DFT results

* Cu substituting for Ni at the Σ3 (111)[1-10] symmetric tilt grain boundary in CsCl-type NiAl, segregant areal density 1.76 nm^-2: r2SCAN min. Cu-Ni interatomic distance, d_min 2.34 Å, min. Cu-Al interatomic distance, d_min 2.41 Å, Bader partial charge on the Cu solute -1.55 e, dilation normal to the GB plane relative to the clean GB 0.01 Å